defect stannite ZnGa2S4: theory against experiment

Lattice constant a: calculated: PBE+D3(BJ) 5.167 Å; HSE06 5.205 Å; PBEsol 5.153 Å; r2SCAN+D3(BJ) 5.16 Å; r2SCAN 5.19 Å | measured: 5.297 Å (tetragonal, powder, XRD)